Calculated properties

At the r²SCAN, for one domain at 0 K level, orthorhombic Gd3AlO6 (Cmc2_1, orthorhombic) shows a magnitude of the longitudinal piezoelectric coefficient d_33 along c of 1.3 pC/N.
According to HSE, Hg3Te2Se (Imm2) has a theoretical VBM–CBM gap of 0.00 eV.
According to anisotropic Eliashberg theory in r²SCAN, orthorhombic DyIrGe (Pnma, orthorhombic) has an anisotropic Eliashberg T_c (r2SCAN) of 0.2 K.
At the r²SCAN+DMFT at 600 K with no U on the anions, paramagnetic, from the conductivity under 0.5 eV level, trigonal LaIr2O6 (P-31m, trigonal) (remark: as a metal, which may be false) shows a DMFT plasma frequency from the optical conductivity below 0.5 eV of 2.36 eV.
At the r²SCAN+rVV10 level, trigonal MgBe2P2 (P-3m1, trigonal) shows a modulus of rigidity (G) of 65 GPa and an E of 159 GPa.
At the r²SCAN+rVV10, from the optical spectrum level, hexagonal Ti2Sn (P6_3/mmc, hexagonal) shows an intraband plasma energy ħω_p of 1.69 eV.
According to HSE, orthorhombic La3BiO6 (Cmcm, orthorhombic) (temperature: 300) has a highest principal lattice thermal conductivity at 300 K from the Peierls–Boltzmann equation with the HSE06 hybrid functional of 5.36 W/(m·K), an isotopically pure mean κ_L at 300 K (HSE06, BTE) of 3.81 W/(m·K), a 4ph share of the total scattering rate of heat-carrying phonons at 300 K (HSE06 phonon BTE) of 4.4 %, a phonon mean free path at which the normalized cumulative κ_L reaches 0.5 (BTE with HSE06, T = 300 K) of 46.5 nm, a lattice thermal conductivity κ_a at 300 K (Boltzmann transport, HSE06 hybrid functional) of 3.67 W/(m·K) and a HSE06 phonon thermal conductivity in the b direction at 300 K from Boltzmann transport theory of 2.39 W/(m·K).
At the HSE06, with r²SCAN's spin-orbit correction level, orthorhombic BaAl2Se4 (Cccm, orthorhombic) shows a theoretical photodiode E_g of 3.90 eV.